DFT results

formula; space group; case; functional; remark; result
Ba-doped tetragonal (P42/nmc) ZrO2 with Ba on 3.12% of cation sites and compensating vacancies on 1.56% of O sites; -; clamped to the polar phase's (111) plane at -3% biaxial strain, in its own lowest orientation, one quasi-random Zr31BaO63 cell; DFT-LDA; "not checked against measurements; the tetragonal cell is distorted, and is tetragonal only on average"; mean optical dielectric constant 5.37
low quartz (SiO2); -; C_O, charge 0, spin 1, about C1 symmetry, nucleus: Si with 3 O at 1.61 to 1.62 Å and 1 C at 1.79 Å, 1.79 Å from the atom with the most spin, the higher in isotropic coupling's size of 2 such; hybrid DFT (HSE06); -; "Voronoi atomic spin population ρ 0.045 electrons; Ns↑ − Ns↓ in the atom's PAW sphere -0.007 electrons; site-projected net spin of p character (PAW sphere) -0.003 electrons; Nd↑ − Nd↓ in the atom's PAW sphere 0.019 electrons"
Co; No. 194; cleavage fracture on a (0001) plane decorated with S_Co substitutional defects, 4.78 S per nm² or 1 per 4 primitive cells of the plane, neutral cell, cut between atomic planes 1.98 Å apart; DFT (PBEsol); -; "largest site magnetic moment with the two halves pulled rigidly apart by 2.2 Å 1.76 μ_B; max. atomic magnetic moment (rigid cleavage, fully separated) 1.75 μ_B"
amorphous In-Zn oxide (In:Zn = 1:1); -; "O atom (bonded to 3 In and 1 Zn; 3.48 Å from the defect) at interstitial H (charge -1; as a hydroxyl; nearest metals Zn at 2.5 Å, In at 2.6 Å, In at 2.7 Å, Zn at 2.8 Å and In at 2.8 Å)"; LAK on r²SCAN geometries; "such values missed their lab check; a learned potential made the glass; it may ionize in a larger cell; metals trap two of the electrons, and in HSE06 such forms are almost never as stable as charge +1; includes a lasting rearrangement of the glass"; ¹⁷O quadrupole coupling C_Q (eQV_zz/h) 2.48 MHz
a-In–Ga–Zn–O with cation ratio In:Ga:Zn = 2:1:3; -; "O atom (bonded to 2 In and 2 Zn; 3.03 Å from the defect) at interstitial H (charge -1; as H on metal; nearest metals In at 1.8 Å, In at 2.5 Å, In at 2.9 Å, In at 3.2 Å and Zn at 3.3 Å)"; DFT (r2SCAN); "not checked against measurements; a learned potential made the glass; usually not the lowest form at this charge; without the cell's charged background, about 0.2 eV higher per unit of positive charge; with the core hole its sign may differ"; "O 1s binding energy shift in the initial-state approximation, relative to the O mean in the pristine film -0.02 eV; initial-state oxygen 1s core-electron binding energy minus that of the same atom without the defect 0.02 eV"
a-In–Ga–Zn–O with cation ratio In:Ga:Zn = 10:1:1; -; "In atom (bonded to 5 O; 3.09 Å from the defect) at interstitial H (charge -1; as a hydroxyl; nearest metals In at 2.6 Å, Ga at 2.7 Å, In at 2.7 Å, In at 3.1 Å and Zn at 3.2 Å)"; DFT (r2SCAN); "not checked against measurements; a learned potential made the glass; metals trap two of the electrons, and in HSE06 such forms are almost never as stable as charge +1; includes a lasting rearrangement of the glass; without the cell's charged background, about 0.2 eV higher per unit of positive charge; with the core hole its sign may differ"; "In 1s binding energy shift in the initial-state approximation, relative to the In mean in the pristine film -0.25 eV; initial-state indium 1s core-electron binding energy minus that of the same atom without the defect -0.03 eV"
defect of charge +2 consisting of holes self-trapped as a peroxide in an amorphous oxide of indium, gallium and zinc in the atomic ratio 2:1:1; -; on atoms within a few Å of an O site at the top of the valence band, originally bonded to Zn at 1.98 Å, In at 2.15 Å, In at 2.17 Å, In at 2.32 Å, Fermi level at the conduction band minimum, against the perfect film; DFT (r2SCAN); "a learned potential made the glass; not checked against measurements, and a related check on crystals missed; one site in one model"; formation energy in charge state +2 2.04 eV
alpha-Al2O3; R-3c; C on Al's site next to interstitial O, charge +2, C1 symmetry, local vibrational mode: the highest of 5; DFT (r2SCAN); its lab check passed, but had no case like this; "harmonic vibrational frequency shift on substituting ¹³C for the defect's ¹²C -32.2 cm-1; harmonic wavenumber shift Δν on substituting ¹⁸O for ¹⁶O at the defect's oxygen site -1.2 cm-1; harmonic wavenumber shift Δν for ¹⁸O-for-¹⁶O substitution at one oxygen atom 1.37 Å from the defect's carbon -7.4 cm-1"
antipolar orthorhombic (Pbca) HfO2 with Ti on 6.25% of the cation sites; -; clamped to the polar phase's (111) plane at +1% biaxial strain, in its own lowest orientation, one quasi-random Hf30Ti2O64 cell; HSE06 on r²SCAN+rVV10 geometries; not checked against measurements; calculated energy band gap (counting any defect levels) 4.6 eV
AlAs; F-43m; C on As's site at the antiphase boundary on (110), after sliding sideways from the ideal structure, charge -1; DFT (r2SCAN); "not checked against measurements; the reference site may not be converged"; "E_seg at the site nearest the fault plane, negative for binding 0.360 eV; E_seg at the most stable site near the fault, negative for binding -0.138 eV"
chlorine vacancy in free-standing single-layer BiOCl; -; -; r²SCAN+rVV10; "one charge is never the lowest in HSE06 (negative U); such values missed their lab check"; "donor level (+1/0) above Ev 3.09 eV; donor level (+1/0) below Ec 0.11 eV; absolute (+1/0) transition level (vacuum level = 0) -4.62 eV; acceptor level (0/-1) above Ev 2.82 eV; acceptor level (0/-1) below Ec 0.37 eV; absolute (0/-1) transition level (vacuum level = 0) -4.89 eV"
dissociation of adsorbed CHCHCCHC into adsorbed CCHCCHC and H on Rh(111); -; -; harmonic transition-state theory on r²SCAN+rVV10//rev-vdW-DF2; "the same calculation in rev-vdW-DF2 missed its lab check on barriers; the slab's lower magnetic state isn't used"; "base-10 logarithm of the forward reaction rate constant in s⁻¹ at 200 °C 6.3; base-10 logarithm of the forward reaction rate constant in s⁻¹ at 300 °C 7.5; base-10 logarithm of the forward reaction rate constant in s⁻¹ at 400 °C 8.4; log10 of the reverse rate constant in s⁻¹ at 300 °C, per site at unit coverages 8.7"
a-InGaZnO4 (cooling rate 3 K/ps); -; O atom (bonded to 1 In and 2 Ga at 1.86 to 2.10 Å), defect-free, quenched sample 7; HSE06 on r²SCAN geometries; "such values missed their lab check; a learned potential made the glass"; ¹⁷O quadrupole coupling C_Q (eQV_zz/h) 4.98 MHz
HfO2 in the polar orthorhombic Pca2_1 structure with Al replacing 12.5% and Si replacing 6.25% of the cations, charge-balanced by vacancies on 3.12% of the O sites; -; stress-free, one quasi-random Hf26Al4Si2O62 cell, single domain, axis 1 the long one and 3 along the polarization as counted from fluorite; hybrid DFT (HSE06); "not checked against measurements; the polar phase is strongly distorted"; "C44 72 GPa; C55 29 GPa; C66 77 GPa"
gas-phase dissociative ionization e⁻ + SiH3Me → SiH2Me⁺ + H + 2 e⁻; -; -; r²SCAN-D4//ωB97X-D3(BJ); not checked against measurements; thermochemical threshold at 0 K 11.25 eV
polar orthorhombic (Pca21) Hf0.75Zr0.25O2 with Ga on 6.25% of the cation sites and compensating vacancies on 1.56% of the O sites; -; stress-free, one quasi-random Hf23Zr7Ga2O63 cell, single domain, axis 1 the long one and 3 along the polarization as counted from fluorite; DFT (r2SCAN); not checked against measurements; "C11 321 GPa; C22 389 GPa; C33 399 GPa; C23 130 GPa; C13 95 GPa; C12 122 GPa"
isolated Ne⁰–Rh⁰ atom pair; -; lowest electronic state found, relative to the separate atoms; scalar-relativistic MP2; not checked against measurements; "interatomic potential energy U(r) at r = 0.25 Å 5202.3 eV; interatomic potential energy U(r) at r = 0.3 Å 3386.4 eV; interatomic potential energy U(r) at r = 0.35 Å 2322.5 eV; interatomic potential energy U(r) at r = 0.4 Å 1662.9 eV; interatomic potential energy U(r) at r = 0.45 Å 1218.2 eV; interatomic potential energy U(r) at r = 0.5 Å 891.1 eV"
amorphous TiO2 with 4.1 OH per nm²; -; "reaction [C5H13O2Si]* + Ru(tmm)(CO)3 → [C5H13O2Si]Ru(tmm)(CO)2* + CO (Ru(tmm)(CO)3 = tricarbonyl(trimethylenemethane)ruthenium) at a full inhibitor layer of trimethoxy(propyl)silane (bound by Si(nPr)(OMe)3 + H* → SiC5H13O2* + CH4O; 2.0 per nm²), less one molecule per cell,, 1.46 nm² cell"; r²SCAN+rVV10; "not checked against measurements; one patch of a glass that a learned potential made"; "transition-state energy relative to the separated reactants 1.34 eV; activation energy from the adsorbed state 2.16 eV; reaction energy to the adsorbed products, relative to the separated reactants 0.88 eV; ΔE_rxn (separated reactants → separated products) 0.99 eV"
polar orthorhombic (Pca21) HfO2 with Al on 6.25% of the cation sites, Ti on 3.12% of the cation sites and compensating vacancies on 1.56% of the O sites; -; stress-free, one quasi-random Hf29Al2TiO63 cell; DFT (r2SCAN); not checked against measurements; "cell length a 5.250 Å; lattice constant b 4.997 Å; lattice constant c 5.044 Å"
HfO2; Pca21; interstitial Al, in the growth that favours it most, with chemical potentials relative to the elements of -0.37 eV for Al; r²SCAN with HSE06 band edges; "a lower state may be missing; not checked against measurements"; "defect formation energy at the valence band maximum (q = +3) -8.07 eV; defect formation energy at the valence band maximum (q = +1) 1.09 eV; defect formation energy at the valence band maximum (q = 0) 6.07 eV; defect formation energy at the valence band maximum (q = -1) 11.01 eV; E_form (EF at midgap) 1.06 eV"
gaseous SeF2; -; name: selenium difluoride; binary-encounter-Bethe (BEB) theory on Hartree-Fock orbitals with an ωB97M-V threshold; not checked against measurements; "peak total electron-impact ionisation cross-section 5.27 Å²; electron energy at the ionization cross section maximum 94 eV"
clean TiN(100); -; reaction Mo(MeCp)(CO)2(NO) → Mo(MeCp)(CO)2* + NO* (Mo(MeCp)(CO)2(NO) = dicarbonyl(methylcyclopentadienyl)(nitrosyl)molybdenum), 1.16 nm² cell; optB88-vdW//r²SCAN+rVV10; "r2SCAN+rVV10 missed its lab check on barriers; a structure isn't fully relaxed"; "activation energy from the adsorbed state 1.63 eV; transition-state energy relative to the separated reactants -0.95 eV"
(32-52) twinning boundary in Hf (hcp); -; -; DFT (r2SCAN); "this method missed its lab check; a lower structure may exist; may depend on the cell's size"; "γGB 0.942 J/m^2; areal excess volume 0.02 Å"
reaction Ni(dmap)2* → Ni(CH3N(CH3)CH2C(CH3)O)(dmap)* + H* on Ni-terminated δ-Ni2Si(100) (axes b < a < c); -; dmap: 1-dimethylamino-2-propoxide; harmonic transition-state theory on RPBE//rev-vdW-DF2; the barrier may be too low, as DFT didn't follow the whole path; "base-10 logarithm of the forward reaction rate constant in s⁻¹ at 200 °C 1.3; base-10 logarithm of the forward reaction rate constant in s⁻¹ at 300 °C 3.3; base-10 logarithm of the forward reaction rate constant in s⁻¹ at 400 °C 4.8; log10 of the reverse rate constant in s⁻¹ at 300 °C, per site at unit coverages -0.5; log10 of the reactive sticking coefficient at 300 °C -12.6"
*CH3CCHC(CH3)O → *CH3CCH + *CH3CO on the Si-terminated (111) facet of CoSi2; -; -; RPBE//rev-vdW-DF2; not checked against measurements; ΔE_rxn (species adsorbed separately) -0.24 eV
a-In–Ga–Zn–O with cation ratio In:Ga:Zn = 5:1:6; -; "Zn atom (bonded to 4 O; 3.62 Å from the defect) at an O vacancy holding two H (charge +2; as one H on metal and a hydroxyl; the missing O was bonded to 1 In, 1 Ga and 1 Zn; nearest metals Zn at 1.7 Å, Ga at 2.0 Å, In at 2.8 Å, Zn at 3.3 Å and Zn at 3.3 Å)"; DFT (r2SCAN); "not checked against measurements; a learned potential made the glass; without the cell's charged background, about 0.2 eV higher per unit of positive charge; with the core hole its sign may differ"; "Zn 1s binding energy shift in the initial-state approximation, relative to the Zn mean in the pristine film 0.22 eV; initial-state zinc 1s core-electron binding energy minus that of the same atom without the defect 0.08 eV"
the reaction WCl5* + Si* → WCl4* + SiCl* on W(110); -; -; optB88-vdW//rev-vdW-DF2; "the same calculation in rev-vdW-DF2 missed its lab check; a lower minimum lies just before the saddle; only an estimate, as no saddle converged"; reaction barrier referenced to the separately adsorbed reactants 0.76 eV
amorphous Si3N4 with 4.3 NH2 and 4.3 NH per nm²; -; "HfCl4 adsorbed on a full inhibitor layer of methanesulfonic acid (bound by MeSO3H + NH2* → CH3SO3* + NH3; 3.4 per nm²), less one molecule per cell,, 1.16 nm² cell, gas at 10 Pa"; transition-state theory on rev-vdW-DF2//r²SCAN+rVV10; "not checked against measurements; a better pose may have been missed; one patch of a glass that a learned potential made; the slab has a lower form; with estimated vibrations"; log10 θeq of the intact molecule at 250 °C, neglecting reactions -3.8
w-GaN:Sc with Sc at 50% of cation sites; -; stress-free, one quasi-random Ga24Sc24N48 cell, uniform polarization reversal through the layered hexagonal structure; r²SCAN+rVV10; -; "volume per cation site (TS) 24.17 Å^3; (c/a)_TS 1.279; calculated energy band gap (at the transition state) 1.8 eV"
hydrogenated silicon nitride glass (SiN:H, H atomic fraction 20%) represented by Si44N62H26; -; reaction Si-H + H2O → Si-OH + H2 of one molecule with one Si-H bond, at one 1.48 Å bond picked as typical, with the attacked Si bonded to H at 1.48, N at 1.73, N at 1.74 and N at 1.81 Å, and the leaving H to 1 Si; rev-vdW-DF2 on r²SCAN+rVV10 geometries; "not checked against measurements; the glass is a bond-switching model"; pre-reaction complex (PRC) formation energy from the free gas molecule and the empty glass host -0.55 eV
a-In–Ga–Zn–O with cation ratio In:Ga:Zn = 3:1:1; -; "metal with a share of the trapped electrons at an O vacancy holding one H (charge -1; with two electrons trapped on metals)"; r²SCAN ΔSCF; "not checked against measurements; a learned potential made the glass; without the cell's charged background, about 0.2 eV higher per unit of positive charge; most sites may ionize in a larger cell; some sites include a lasting rearrangement of the glass; most sites are probably less stable than at charge +1"; "mean Ga 2p core-level binding-energy shift over 5 Ga sites (relative to the Ga mean in the defect-free film) -0.42 eV; minimum Ga 2p core-level shift (CLS) across 5 Ga sites, referenced to the mean Ga binding energy in the defect-free film -0.83 eV; shift in Ga 2p core-electron binding energy (ΔCEBE) from the Ga average of the film without defects, maximum of 5 gallium sites -0.05 eV; mean In 3d core-level binding-energy shift over 10 In sites (relative to the In mean in the defect-free film) -0.47 eV; minimum In 3d core-level shift (CLS) across 10 In sites, referenced to the mean In binding energy in the defect-free film -0.98 eV; shift in In 3d core-electron binding energy (ΔCEBE) from the In average of the film without defects, maximum of 10 indium sites -0.11 eV"
YSi; Cmcm; Y-Si divacancy; PBEsol + transition-state theory with r²SCAN vibrations; "the same calculation in r2SCAN missed its lab check on diffusion in compounds; a lower path may exist"; log10 Dd ∥ c (defect diffusivity in cm²/s, T = 300 °C) -13.9